Calculated properties

AuIn2Te in Pmn21 was studied in r2SCAN+rVV10, where its mean Bader basin volume (Au) equals 26.5 Å³, its mean Bader basin volume (In) equals 22.9 Å³ and its mean Bader basin volume (Te) equals 36.4 Å³. Within r2SCAN, monoclinic P2 Pd8 S1 in No. 12 is found to have a mean Bader basin volume (Pd) of 15.3 Å³, a mean Bader basin volume (P) of 12.2 Å³ and a mean Bader basin volume (S) of 15.4 Å³. Within r2SCAN, tetragonal Al2 Cu1 Mn1 in No. 123 is found to have a mean Bader basin volume (Mn) of 15.7 Å³, a mean Bader basin volume (Cu) of 17.0 Å³ and a mean Bader basin volume (Al) of 10.2 Å³. Within r2SCAN, monoclinic O10 S3 Sr1 in No. 14 is found to have a mean Bader basin volume (Sr) of 16.9 Å³, a mean Bader basin volume (S) of 3.9 Å³ and a mean Bader basin volume (O) of 16.9 Å³. Within r2SCAN, rhombohedral Ba6 Pt1 Rh1 in No. 148 is found to have a mean Bader basin volume (Ba) of 46.9 Å³, a mean Bader basin volume (Rh) of 52.4 Å³ and a mean Bader basin volume (Pt) of 52.7 Å³. monoclinic Cl3 O1 Sc2 in No. 12 was studied in r2SCAN+rVV10, where its mean Bader basin volume (Sc) equals 10.4 Å³, its mean Bader basin volume (O) equals 12.9 Å³ and its mean Bader basin volume (Cl) equals 27.3 Å³. orthorhombic Ba1 In4 Pd2 Y1 in No. 38 was studied in r2SCAN, where its mean Bader basin volume (Ba) equals 25.2 Å³, its mean Bader basin volume (Y) equals 18.3 Å³, its mean Bader basin volume (Pd) equals 24.0 Å³ and its mean Bader basin volume (In) equals 25.4 Å³. Within r2SCAN+rVV10, rhombohedral K2 Mn1 S8 Zr3 in No. 160 is found to have a mean Bader basin volume (K) of 22.5 Å³, a mean Bader basin volume (Mn) of 11.6 Å³, a mean Bader basin volume (Zr) of 12.3 Å³ and a mean Bader basin volume (S) of 31.3 Å³. Within r2SCAN+rVV10, monoclinic C9H6FNO2 in No. 14 is found to have a mean Bader basin volume (C) of 9.3 Å³, a mean Bader basin volume (H) of 4.9 Å³, a mean Bader basin volume (O) of 17.6 Å³, a mean Bader basin volume (N) of 13.7 Å³ and a mean Bader basin volume (F) of 15.8 Å³. Within r2SCAN, rhombohedral B1 Ba2 Ga1 Pt6 in No. 166 is found to have a mean Bader basin volume (Ba) of 23.0 Å³, a mean Bader basin volume (Pt) of 21.4 Å³, a mean Bader basin volume (Ga) of 13.8 Å³ and a mean Bader basin volume (B) of 6.2 Å³. tetragonal Nb1 Ta4 in No. 87 was studied in r2SCAN, where its mean Bader basin volume (Ta) equals 18.3 Å³ and its mean Bader basin volume (Nb) equals 16.9 Å³. hexagonal C2 Cu1 Ga1 Nb4 in No. 187 was studied in r2SCAN, where its mean Bader basin volume (Nb) equals 13.5 Å³, its mean Bader basin volume (Cu) equals 17.6 Å³, its mean Bader basin volume (Ga) equals 19.4 Å³ and its mean Bader basin volume (C) equals 11.1 Å³. Within r2SCAN, SmAuSn in P63mc is found to have a mean Bader basin volume (Sm) of 19.4 Å³, a mean Bader basin volume (Au) of 27.6 Å³ and a mean Bader basin volume (Sn) of 25.9 Å³. hexagonal B6 Ti2 Zr1 in No. 191 was studied in r2SCAN, where its mean Bader basin volume (Zr) equals 11.1 Å³, its mean Bader basin volume (Ti) equals 8.7 Å³ and its mean Bader basin volume (B) equals 9.0 Å³. cubic Cs2 F6 Mo1 Tl1 in No. 225 was studied in r2SCAN+U, where its mean Bader basin volume (Cs) equals 36.4 Å³, its mean Bader basin volume (Tl) equals 26.8 Å³, its mean Bader basin volume (Mo) equals 12.5 Å³ and its mean Bader basin volume (F) equals 16.2 Å³. Within r2SCAN+rVV10, monoclinic Na1 Np2 Te6 Tl3 in No. 12 is found to have a mean Bader basin volume (Na) of 10.2 Å³, a mean Bader basin volume (Tl) of 32.1 Å³, a mean Bader basin volume (Np) of 22.6 Å³ and a mean Bader basin volume (Te) of 44.0 Å³.